DFT results

Ca4Al2Si2O11 (C2, no. 5) / diffusion Monte Carlo on cohesion (with LDA's fixed nodes, against r²SCAN) / DMC correction to E_coh: -0.05 eV per atom
SbSiTe3 (R-3, no. 148) / r²SCAN+D4 / heat of formation: -0.14 eV per atom
TeSe2 (C2, no. 5) / diffusion Monte Carlo on cohesion (with LDA's fixed nodes) / DMC atomization energy per atom: 2.41 eV per atom
YTiSi (F-43m, no. 216), double counting: fixed, bands: r2scan, kelvin: 600 / r²SCAN+DMFT at 600 K with a fixed double counting, paramagnetic / DMFT instantaneous local magnetic moment: 1.874 μ_B
Mg3Rh4Pb (R-3m), (01-15) surface / r²SCAN / surface energy γ: 1.71 J/m^2
TeCl (C2/m, no. 12) / diffusion Monte Carlo on cohesion (with LDA's fixed nodes) / DMC atomization energy per atom: 2.175 eV per atom
LiMgAlH6 (P6_3, no. 173) / r²SCAN / calculated density: 1.15 g/cm^3 / ΔE vs. competing phases: 64 meV/atom / E_coh: 2.51 eV per atom
ZrTa2C3 (Immm, no. 71) / r²SCAN / bulk modulus K: 302 GPa
K3MoF6 (Fm-3m) / derived from the RPA on the spins' coupling (on r²SCAN+U's orbitals) (remark: too small to rank the orders) / energy gain of the best antiparallel spin arrangement over parallel alignment in the random phase approximation: 0.2 meV per magnetic atom
BaSn3S4 (Pm, no. 6) / HSE / calculated VBM–CBM gap: 1.31 eV
La3Ge2Si2 (Immm, no. 71) / r²SCAN / calculated density: 5.93 g/cm^3 / ΔE vs. competing phases: 27 meV/atom / E_coh: 4.96 eV per atom / electronic DOS g(EF): 0.56 per eV per atom
MnCo5 (Cmmm, no. 65) / r²SCAN / calculated density: 8.52 g/cm^3 / ΔE vs. competing phases: 6 meV/atom / E_coh: 4.55 eV per atom / electronic DOS g(EF): 0.80 per eV per atom